Simulation summary

Formula & Symmetry & Case & Functional & Spread in axial thermal expansivity (largest minus smallest) from 300 to 1600 K, by molecular dynamics with a foundation-model potential [ppm/K] \\
\hline
NbIrGe & Pnma & temperature: 1600 & PET-MAD & 11.8 \\
MgCo$_{2}$(PO$_{4}$)$_{2}$ & P2$_{1}$/c, No. 14 & temperature: 1600 & PET-OMat & 24.1 \\
Ir2NbAl & P4/mmm & temperature: 1600 & PET-MAD & 3.4 \\
LaNi$_{4}$Si & Cmmm, No. 65 & temperature: 1600 & PET-MAD & 11.3 \\